Calculated properties

Crystal, System, Functional, Remark, "Hf 4f7/2 core-level binding energy (CLBE, from the surface's pre-adsorption vacuum level, aligned to one measured peak) [eV]"
fluorinated monoclinic HfO2(-111) with a surface F density of 18.3 × 10¹⁴ cm⁻², "surface Hf atom (bonded to 4 F and 4 O; 2.2 Å below the adsorbate-free surface's top heavy atom; one of 2 alike) beside intact adsorbed TiCl4, surface coverage 0.76 nm⁻²", HSE06 ΔSCF on r2SCAN+rVV10 geometries, "its lab check passed, but had no case like this; the surface is metastable, as it has a lower form; partly dissociated, with a bond stretched by over 18%; its calibration, in a metal, may not carry over; a bond of the surface opens; less sure for a transition metal in a compound", 24.89